Calculated properties

We ran r2SCAN meta-GGA on AuCaGa$_4$ (Cmcm) and found that its ⟨V$_{Bader}$⟩(Ca) is 13.7 Å3, its ⟨V$_{Bader}$⟩(Au) is 24.6 Å3 and its ⟨V$_{Bader}$⟩(Ga) is 19.2 Å3.
When AuBr$_2$S$_2$ (P$\bar{1}$) is calculated with r2SCAN+rVV10, the ⟨V$_{Bader}$⟩(Au) is 21.5 Å3, the ⟨V$_{Bader}$⟩(S) is 24.4 Å3 and the ⟨V$_{Bader}$⟩(Br) is 33.6 Å3.
When As$_2$Hf$_3$Sb$_2$Ti (P3m1) is calculated with r2SCAN meta-GGA, the ⟨V$_{Bader}$⟩(Hf) is 14.9 Å3, the ⟨V$_{Bader}$⟩(Ti) is 11.2 Å3, the ⟨V$_{Bader}$⟩(Sb) is 30.9 Å3 and the ⟨V$_{Bader}$⟩(As) is 25.3 Å3.
We ran r2SCAN meta-GGA on BaGa$_3$ (P6$_3$/mmc) and found that its ⟨V$_{Bader}$⟩(Ba) is 29.3 Å3 and its ⟨V$_{Bader}$⟩(Ga) is 25.0 Å3.
When Co$_{14}$Ga$_3$Y$_2$ (R3m) is calculated with r2SCAN meta-GGA, the ⟨V$_{Bader}$⟩(Y) is 14.4 Å3, the ⟨V$_{Bader}$⟩(Co) is 12.6 Å3 and the ⟨V$_{Bader}$⟩(Ga) is 14.8 Å3.
We ran r2SCAN+rVV10 on Li2PbRuCl8 (P-1) and found that its ⟨V$_{Bader}$⟩(Li) is 3.8 Å3, its ⟨V$_{Bader}$⟩(Pb) is 24.3 Å3, its ⟨V$_{Bader}$⟩(Ru) is 12.5 Å3 and its ⟨V$_{Bader}$⟩(Cl) is 29.9 Å3.
When Br$_2$HgITl (P2$_1$/m) is calculated with r2SCAN+rVV10, the ⟨V$_{Bader}$⟩(Tl) is 32.3 Å3, the ⟨V$_{Bader}$⟩(Hg) is 25.1 Å3, the ⟨V$_{Bader}$⟩(I) is 46.4 Å3 and the ⟨V$_{Bader}$⟩(Br) is 36.0 Å3.
When Pd$_4$Sb$_3$SnSr$_2$ (P$\bar{4}$m2) is calculated with r2SCAN meta-GGA, the ⟨V$_{Bader}$⟩(Sr) is 19.5 Å3, the ⟨V$_{Bader}$⟩(Pd) is 22.7 Å3, the ⟨V$_{Bader}$⟩(Sn) is 23.8 Å3 and the ⟨V$_{Bader}$⟩(Sb) is 26.4 Å3.
We ran r2SCAN+U+rVV10 on F$_8$KSn$_2$V (P$\bar{1}$) and found that its ⟨V$_{Bader}$⟩(K) is 18.9 Å3, its ⟨V$_{Bader}$⟩(Sn) is 21.4 Å3, its ⟨V$_{Bader}$⟩(V) is 7.9 Å3 and its ⟨V$_{Bader}$⟩(F) is 14.4 Å3.
We ran r2SCAN+U on Ce$_2$Cs$_5$F$_{12}$ (C2/m) and found that its ⟨V$_{Bader}$⟩(Cs) is 35.1 Å3, its ⟨V$_{Bader}$⟩(Ce) is 15.4 Å3 and its ⟨V$_{Bader}$⟩(F) is 16.1 Å3.
When Au$_6$Hf$_2$Mg (C2/m) is calculated with r2SCAN meta-GGA, the ⟨V$_{Bader}$⟩(Mg) is 5.6 Å3, the ⟨V$_{Bader}$⟩(Hf) is 13.0 Å3 and the ⟨V$_{Bader}$⟩(Au) is 22.0 Å3.
We ran r2SCAN meta-GGA on BaAgF4 (C2/c) and found that its ⟨V$_{Bader}$⟩(Ag) is 16.2 Å3, its ⟨V$_{Bader}$⟩(Ba) is 23.8 Å3 and its ⟨V$_{Bader}$⟩(F) is 14.5 Å3.
We ran r2SCAN+rVV10 on CuHgKS$_2$ (P2/c) and found that its ⟨V$_{Bader}$⟩(K) is 21.1 Å3, its ⟨V$_{Bader}$⟩(Cu) is 17.1 Å3, its ⟨V$_{Bader}$⟩(Hg) is 22.9 Å3 and its ⟨V$_{Bader}$⟩(S) is 30.2 Å3.
We ran r2SCAN meta-GGA on SrAg2SiSe2S2 (C2) and found that its ⟨V$_{Bader}$⟩(Ag) is 21.2 Å3, its ⟨V$_{Bader}$⟩(Sr) is 20.1 Å3, its ⟨V$_{Bader}$⟩(Si) is 6.8 Å3, its ⟨V$_{Bader}$⟩(Se) is 31.1 Å3 and its ⟨V$_{Bader}$⟩(S) is 28.5 Å3.
When CdRb$_2$SiTe$_4$ (I$\bar{4}$2m) is calculated with r2SCAN+rVV10, the ⟨V$_{Bader}$⟩(Rb) is 27.2 Å3, the ⟨V$_{Bader}$⟩(Cd) is 23.6 Å3, the ⟨V$_{Bader}$⟩(Si) is 16.4 Å3 and the ⟨V$_{Bader}$⟩(Te) is 45.5 Å3.
We ran r2SCAN meta-GGA on O$_2$Os (Pa$\bar{3}$) and found that its ⟨V$_{Bader}$⟩(Os) is 11.3 Å3 and its ⟨V$_{Bader}$⟩(O) is 8.8 Å3.
When K$_2$O$_7$W$_2$ (P2$_1$/c) is calculated with r2SCAN meta-GGA, the ⟨V$_{Bader}$⟩(K) is 19.4 Å3, the ⟨V$_{Bader}$⟩(W) is 9.0 Å3 and the ⟨V$_{Bader}$⟩(O) is 14.8 Å3.
We ran r2SCAN meta-GGA on BaCaCu2Si2 (P-3m1) and found that its ⟨V$_{Bader}$⟩(Ba) is 27.5 Å3, its ⟨V$_{Bader}$⟩(Ca) is 14.1 Å3, its ⟨V$_{Bader}$⟩(Cu) is 20.2 Å3 and its ⟨V$_{Bader}$⟩(Si) is 26.4 Å3.
We ran r2SCAN meta-GGA on GeSe (R3m) and found that its ⟨V$_{Bader}$⟩(Ge) is 19.7 Å3 and its ⟨V$_{Bader}$⟩(Se) is 28.0 Å3.
When Ca$_2$Al(SO$_4$)$_2$ClF$_2$·4H$_2$O (I4/m) is calculated with r2SCAN meta-GGA, the ⟨V$_{Bader}$⟩(F) is 15.6 Å3.
When Sr2RhC2 (P-3m1) is calculated with r2SCAN meta-GGA, the ⟨V$_{Bader}$⟩(Sr) is 20.8 Å3, the ⟨V$_{Bader}$⟩(Rh) is 31.1 Å3 and the ⟨V$_{Bader}$⟩(C) is 16.0 Å3.
We ran r2SCAN meta-GGA on Sr3InGaSn2 (Imm2) and found that its ⟨V$_{Bader}$⟩(Sr) is 22.6 Å3, its ⟨V$_{Bader}$⟩(In) is 34.6 Å3, its ⟨V$_{Bader}$⟩(Ga) is 29.6 Å3 and its ⟨V$_{Bader}$⟩(Sn) is 47.9 Å3.
When AcTiTaO6 (C2) is calculated with r2SCAN meta-GGA, the ⟨V$_{Bader}$⟩(Ac) is 21.7 Å3, the ⟨V$_{Bader}$⟩(Ti) is 6.9 Å3, the ⟨V$_{Bader}$⟩(Ta) is 9.1 Å3 and the ⟨V$_{Bader}$⟩(O) is 14.5 Å3.
We ran r2SCAN meta-GGA on CaAcAsH2 (Cmcm) and found that its ⟨V$_{Bader}$⟩(Ca) is 13.6 Å3, its ⟨V$_{Bader}$⟩(Ac) is 25.6 Å3, its ⟨V$_{Bader}$⟩(As) is 37.5 Å3 and its ⟨V$_{Bader}$⟩(H) is 10.6 Å3.
When Ta7Mo5 (Cmmm) is calculated with r2SCAN meta-GGA, the ⟨V$_{Bader}$⟩(Ta) is 16.7 Å3 and the ⟨V$_{Bader}$⟩(Mo) is 17.2 Å3.
When C$_{14}$H$_{14}$N$_4$O$_6$ (P$\bar{1}$) is calculated with r2SCAN+rVV10, the ⟨V$_{Bader}$⟩(C) is 8.3 Å3, the ⟨V$_{Bader}$⟩(H) is 3.8 Å3, the ⟨V$_{Bader}$⟩(O) is 16.5 Å3 and the ⟨V$_{Bader}$⟩(N) is 14.3 Å3.
When Mg2Ti4O9 (P-3c1) is calculated with r2SCAN+U, the ⟨V$_{Bader}$⟩(Mg) is 4.6 Å3, the ⟨V$_{Bader}$⟩(Ti) is 7.4 Å3 and the ⟨V$_{Bader}$⟩(O) is 12.9 Å3.
When Ge$_2$RuSc$_2$ (P4/mbm) is calculated with r2SCAN meta-GGA, the ⟨V$_{Bader}$⟩(Sc) is 11.0 Å3, the ⟨V$_{Bader}$⟩(Ru) is 23.0 Å3 and the ⟨V$_{Bader}$⟩(Ge) is 20.6 Å3.
When Cl$_6$CuMn$_2$Tl (C2/c) is calculated with r2SCAN+U+rVV10, the ⟨V$_{Bader}$⟩(Tl) is 29.7 Å3, the ⟨V$_{Bader}$⟩(Cu) is 14.3 Å3, the ⟨V$_{Bader}$⟩(Mn) is 14.3 Å3 and the ⟨V$_{Bader}$⟩(Cl) is 31.8 Å3.
When CuGa$_3$Ti$_{12}$ (P4/mmm) is calculated with r2SCAN meta-GGA, the ⟨V$_{Bader}$⟩(Ti) is 13.9 Å3, the ⟨V$_{Bader}$⟩(Cu) is 21.4 Å3 and the ⟨V$_{Bader}$⟩(Ga) is 22.9 Å3.
We ran r2SCAN+rVV10 on Ba$_4$OP$_2$ (Cmce) and found that its ⟨V$_{Bader}$⟩(Ba) is 28.5 Å3, its ⟨V$_{Bader}$⟩(P) is 44.9 Å3 and its ⟨V$_{Bader}$⟩(O) is 15.7 Å3.
We ran r2SCAN+rVV10 on BaBr$_6$CaSr (P$\bar{3}$1c) and found that its ⟨V$_{Bader}$⟩(Ba) is 29.1 Å3, its ⟨V$_{Bader}$⟩(Sr) is 19.4 Å3, its ⟨V$_{Bader}$⟩(Ca) is 13.7 Å3 and its ⟨V$_{Bader}$⟩(Br) is 44.8 Å3.